Calculated properties

## Ni$_7$Co$_3$ [C2/m]
WC results
density of states within about 0.2 eV of the Fermi energy: 1.250 states/eV per atom
spin polarization P close to the Fermi level: -75.36 %
largest on-site spin moment: 1.685 Bohr magnetons